[r²SCAN-D4/SMD//B3LYP-D4] the aqueous reaction CH3C(O)OOH + H15FOSi10 (SMILES O[Si]1(F)[SiH]2[SiH2][SiH]3[SiH2][SiH]([SiH2]2)[SiH2][SiH]1[SiH2]3) → CH3COOH + H15FO2Si10 (SMILES O[Si]1(F)O[SiH]2[SiH2][SiH]3[SiH2][SiH]([SiH2]2)[SiH2][SiH]1[SiH2]3), undissociated molecules at 1 mol/L in pure water, no explicit solvent (remark: checked against only a few measurements): free energy of reaction ΔG_r (T = 25 °C) = -502.1 kJ mol⁻¹
[PBE0-D3(BJ)/SMD//B3LYP-D4] aqueous reaction HF + [Si(OH)3(OGa(OH)3)]⁻ → Si(OH)4 + [GaF(OH)3]⁻, undissociated molecules at 1 mol/L in pure water, no explicit solvent (remark: checked against only a few measurements; the continuum hydrates HF too weakly; continuum solvation is poor at so high a charge): free energy of reaction ΔG_r (T = 25 °C) = -31.8 kJ mol⁻¹
[ωB97M-V/SMD//B3LYP-D4] the aqueous reaction H3PO4 + Nb(O)(OH)2(NHNb(O)(OH)2) → P(O)(OH)2(ONb(O)(OH)2) + Nb(O)(OH)2(NH2), undissociated molecules at 1 mol/L in pure water, no explicit solvent (remark: checked against only a few measurements): free energy of reaction ΔG_r (T = 25 °C) = -66.2 kJ mol⁻¹, electronic reaction energy = -74.8 kJ mol⁻¹
[ωB97M-V/C-PCM//B3LYP-D4] the aqueous reaction H2O2 + SiH(GeH3)(SiH3)2 → H2O + SiH(GeH3)(SiH3)(OSiH3), undissociated molecules at 1 mol/L in pure water, no explicit solvent (remark: checked against only a few measurements): free energy of reaction ΔG_r (T = 25 °C) = -481.7 kJ mol⁻¹
[PBE0-D3(BJ)/SMD//B3LYP-D4] aqueous reaction H2O + H14Si9 (SMILES [SiH2]1[SiH]2[SiH2][SiH]3[SiH2][SiH]1[SiH2][SiH]3[SiH2]2) → H16OSi9 (SMILES O[SiH]1[SiH2][SiH]2[SiH2][SiH2][SiH2][SiH]([SiH2]1)[SiH2]2), undissociated molecules at 1 mol/L in pure water, no explicit solvent (remark: checked against only a few measurements): free energy of reaction ΔG_r (T = 25 °C) = -25.1 kJ mol⁻¹
[ωB97M-V/SMD//B3LYP-D4] aqueous [Al(OH)3(NH2)]⁻ → [Al(OH)3(OOH)]⁻ conversion by H2O2 with release of NH3, undissociated molecules at 1 mol/L in pure water, no explicit solvent (remark: checked against only a few measurements): free energy of reaction ΔG_r (T = 25 °C) = -69.7 kJ mol⁻¹, electronic reaction energy = -72.5 kJ mol⁻¹
[ωB97M-V/C-PCM//B3LYP-D4] formation of H2SO4 and SiH2(GeH3)(OGeH3) from S(O)2(OH)(OOH) and SiH2(GeH3)2 in aqueous solution, undissociated molecules at 1 mol/L in pure water, no explicit solvent (remark: checked against only a few measurements): free energy of reaction ΔG_r (T = 25 °C) = -436.6 kJ mol⁻¹
[LC-ωPBE-D3(BJ)/SMD//B3LYP-D4] formation of SiF(OH)3 and Si(OH)(OSiH3)3 from HF and Si(OH)3(OSi(OSiH3)3) in an aqueous medium, undissociated molecules at 1 mol/L in pure water, no explicit solvent (remark: checked against only a few measurements; the continuum hydrates HF too weakly): free energy of reaction ΔG_r (T = 25 °C) = -25.2 kJ mol⁻¹
[LC-ωPBE-D3(BJ)/SMD//B3LYP-D4] formation of Si(OH)3(ONH2) and SiH3(NH2) from NH2OH and Si(OH)3(NHSiH3) in aqueous solution, undissociated molecules at 1 mol/L in pure water, no explicit solvent (remark: checked against only a few measurements): free energy of reaction ΔG_r (T = 25 °C) = -17.9 kJ mol⁻¹
[DLPNO-CCSD(T)/CBS//B3LYP-D4 plus ωB97M-V/SMD solvation] the aqueous reaction HF + Ge(OH)3(OGeH3) → GeH3(OH) + GeF(OH)3, undissociated molecules at 1 mol/L in pure water, no explicit solvent (remark: checked against only a few measurements; the continuum hydrates HF too weakly): free energy of reaction ΔG_r (T = 25 °C) = -18.2 kJ mol⁻¹
[LC-ωPBE-D3(BJ)/SMD//B3LYP-D4] formation of In(OH)3(H2O) and SnF(OH)3 from HF and Sn(OH)3(OIn(OH)2(H2O)) in an aqueous medium, undissociated molecules at 1 mol/L in pure water, no explicit solvent (remark: checked against only a few measurements; the continuum hydrates HF too weakly): free energy of reaction ΔG_r (T = 25 °C) = -26.1 kJ mol⁻¹
[LC-ωPBE-D3(BJ)/SMD//B3LYP-D4] aqueous reaction H2O + H4O7Si4 (SMILES O[Si]12O[SiH]3O[SiH](O[SiH](O3)O1)O2) → H6O8Si4 (SMILES O[SiH]1O[SiH]2O[SiH](O1)O[Si](O)(O)O2), undissociated molecules at 1 mol/L in pure water, no explicit solvent (remark: checked against only a few measurements): free energy of reaction ΔG_r (T = 25 °C) = -43.7 kJ mol⁻¹
[r²SCAN-D4/SMD//B3LYP-D4] formation of Al(OH)2(ONH2)(H2O) and Si(OH)4 from NH2OH and Si(OH)3(OAl(OH)2(H2O)) in an aqueous medium, undissociated molecules at 1 mol/L in pure water, no explicit solvent (remark: checked against only a few measurements): free energy of reaction ΔG_r (T = 25 °C) = -9.6 kJ mol⁻¹
[ωB97M-V/C-PCM//B3LYP-D4] formation of SiH3(OH) and GeFCl(OH)2 from HCl and GeF(OH)2(OSiH3) in aqueous solution, undissociated molecules at 1 mol/L in pure water, no explicit solvent (remark: checked against only a few measurements): free energy of reaction ΔG_r (T = 25 °C) = -18.5 kJ mol⁻¹
[PBE0-D3(BJ)/SMD//B3LYP-D4] reaction H2O + Zr(OH)3(OZr(OH)3) → 2 Zr(OH)4 in aqueous solution, undissociated molecules at 1 mol/L in pure water, no explicit solvent (remark: checked against only a few measurements): free energy of reaction ΔG_r (T = 25 °C) = 7.0 kJ mol⁻¹
[r²SCAN-D4/SMD//B3LYP-D4] the aqueous reaction CH3C(O)OOH + Si(GeH3)(OSiH3)3 → CH3COOH + Si(OGeH3)(OSiH3)3, undissociated molecules at 1 mol/L in pure water, no explicit solvent (remark: checked against only a few measurements): free energy of reaction ΔG_r (T = 25 °C) = -460.5 kJ mol⁻¹